First-principles data

According to PBEsol, the (010) face of Sc<sub>2</sub>LuN<sub>3</sub> in Immm (slab thickness = 4.6 Å) (remark: doubtful: it includes the strain energy of another functional's geometry) has a surface formation energy of 1.32 J/m^2.
According to PBEsol, a neutral Te vacancy (site 1 of 2) in Sc<sub>4</sub>Se<sub>3</sub>Te<sub>3</sub> in P1 (supercell size: 30 atoms) has a computed largest gap near E<sub>F</sub> of 0.626 eV and a computed electronic gap between occupied and empty levels of 0.058 eV.
According to PBE, Ba2SnPbS4 in P21 has a heat of formation of -1.33 eV per atom.
According to PBE, an I-for-Te substitution (3-fold site) in a sheet of GeSb<sub>2</sub>Se<sub>2</sub>Te<sub>2</sub> (substituted fraction x = 1/8) (remark: doubtful: the moment doesn't fit the electron count, so bands are partly filled on this k-mesh) has a net magnetic moment of the simulation cell (spin only) of 0.547 Bohr magnetons and a maximum atom-resolved spin moment of 0.024 Bohr magnetons.
According to PET-OMat-S+D3(BJ) (machine-learned potential), a nanosheet of HfSSe in P2<sub>1</sub>/m (1L) has an energy of cleavage of 0.40 J/m^2.
According to r2SCAN+D3(BJ), a Sb-for-Te substitution (site 3 of 5) in Mo<sub>2</sub>W<sub>2</sub>Se<sub>3</sub>Te<sub>5</sub> in Pm (20% Sb-doped) has an a-axis lattice constant of 6.166 Å, a b of 3.388 Å, a c-axis lattice parameter of 13.55 Å, a ⟨d<sub>NN</sub>⟩ (dopant site, 3-fold coordination) of 2.742 Å and a relative change in volume per atom of -1.760 %.
Experiment gives the (111) surface of Nb (Im-3m) a work function of 4.36 eV (bcc, single crystal, (111) face). At the PBEsol level, the (111) surface of Nb in Im-3m (10.5 Å film) shows an E<sub>vac</sub> − E<sub>F</sub> of 3.92 eV.
According to optB88-vdW, a neutral B interstitial in IrO2 in P42/mnm (24-atom cell, Ir-rich) (remark: doubtful: it includes the strain energy of another functional's geometry) has an E<sub>form</sub> of 0.73 eV.
According to PBE, Zn at a substitutional site in Al (aluminium) in I4/mmm (substituted fraction x = 1/36) has an a-axis lattice constant of 2.852 Å, a c-axis lattice parameter of 4.045 Å, a ⟨d<sub>NN</sub>⟩ (dopant site, 12-fold coordination) of 2.850 Å and a relative change in volume per atom of -0.172 %.
According to revPBE, the (11-20) face of Si<sub>2</sub>CGe in R3m (slab thickness = 10.0 Å) (remark: doubtful: it includes the strain energy of another functional's geometry) has a surface formation energy of 0.15 J/m^2.
At the SevenNet-0 (machine-learned potential) level, PbCdTe2 in R-3m shows a lowest zone-centre optic mode frequency (negative when imaginary) of 35.77 cm^-1.
At the PBEsol level, a neutral As vacancy (site 7 of 7) in Al<sub>5</sub>GaInAs<sub>7</sub> in P1 (28-site supercell, all Δμ = 0 relative to the elemental phases) (remark: doubtful: it includes the strain energy of another functional's geometry) shows an E<sub>form</sub> of 3.88 eV.